formula & space group & functional & lattice constant a [Å] & c [Å] \\
\hline
Ca$_{12}$Al$_{14}$O$_{33}$ (dodecacalcium hepta-aluminate) & I-4 & DFT (PBEsol) & 11.994 & 11.893 \\